{"compound": "chalcopyrite AgInSe2", "space_group": "I-42d", "system": "(110) surface, 8.6 Å film", "method": "WC", "ionization potential [eV]": 5.7}